{"compound": "SbGaO3", "space_group": "P4mm", "method": "HSE06+D3", "computed lowest direct bandgap [eV]": 3.250, "harmonic average of the effective mass of holes over crystal directions [m0]": 0.545}
{"compound": "Ag2Zn2AlGaTe6", "space_group": "P1", "method": "HSE", "computed lowest direct bandgap [eV]": 1.151, "arithmetic mean of the Voigt and Reuss shear moduli [GPa]": 19.74, "Hill Young's modulus E_H [GPa]": 51.69, "Voigt-Reuss-Hill Poisson ratio ν_VRH": 0.309, "longitudinal sound speed in the polycrystalline material [km s⁻¹]": 3.598, "polycrystalline shear wave velocity [km s⁻¹]": 1.891}
{"compound": "AgHg2GaTe4", "space_group": "I-42m", "system": "(001) biaxial strain, ε = -1.5%", "method": "revPBE0", "computed lowest direct bandgap [eV]": 1.159}
{"compound": "PbSnMg2Se4", "space_group": "R3m", "method": "DFT-LDA", "computed lowest direct bandgap [eV]": 0.558}
{"compound": "Ba2ZrTiN4", "space_group": "P4mm", "method": "HSE", "computed lowest direct bandgap [eV]": 1.920}
{"compound": "GaInPAs", "space_group": "Pmm2", "system": "under 1 GPa", "method": "QSGW", "computed lowest direct bandgap [eV]": 1.567}
{"compound": "Pb2HgSTe2", "space_group": "I4/mmm", "method": "HSE", "computed lowest direct bandgap [eV]": 1.367}
{"compound": "Cs3AsO4", "space_group": "Imm2", "method": "r²SCAN", "computed lowest direct bandgap [eV]": 4.052}